Computed values

Zn-decorated Σ9 (114)[1-10] symmetric tilt grain boundary in bcc W, substituting for W, 1.17 solute atoms per nm²; LAK + Landauer transport (remark: the same calculation in r2SCAN missed its lab check on pure metals' clean boundaries; may not be converged); specific resistance added to the clean boundary's 0.040 fΩ m²; specific resistance 1.58 fΩ m²; mean electron reflection probability 54.8 %; Landauer conductance per area 0.3464 ×10¹⁵ S/m²